C$_{3}$NbTaV (space group Imm2, no. 44) / PET-MAD-S 1.6 (machine-learned potential) (remark: without LO-TO splitting) / highest zone-center phonon: 630 cm⁻¹